Calculated properties

crystal  symmetry  method  calculated band gap Eg [eV]
rhombohedral Co3GaSnS2  R-3m  HSE  0.42
G-La2Si2O7  -  HSE  6.94
monoclinic Cs3AcF6  P21/c  HSE  7.52
monoclinic LaBi3Se6  P21/m  HSE  1.57